hydroxylated monoclinic ZrO2(-111), with 4.5 bridging OH per nm², surface Zr atom (bonded to 6 O, and to N of the adsorbate; 1.5 Å below the adsorbate-free surface's top heavy atom; one of 2 alike) beside intact adsorbed HfCp(NMe2)3, coverage 0.75 per nm² by r2SCAN+rVV10 (remark: partly dissociated, with a bond stretched by over 18%; at best metastable, as a reacted form is lower; a bond of the surface opens) -> distance from Zr to its nearest bonded O neighbour 2.08 Å, d_max(Zr–O) 2.29 Å, r(Zr_surf–N_ads) 2.54 Å